Calculated properties

[r2SCAN+rVV10] single Co atom adsorbed on the Mo(110) surface at a biaxial tensile strain of 3% (remark: functionals disagree on its spin): shortest interatomic distance to Mo at the equilibrium adsorption site (lowest in energy) = 2.38 Å, adsorption height at the most stable site, measured from the clean surface's topmost atom = 1.70 Å, atoms-in-molecules (AIM) charge at the lowest-energy site = -0.30 e, absolute Hirshfeld spin moment of the adatom at its most stable site = 1.99 μ_B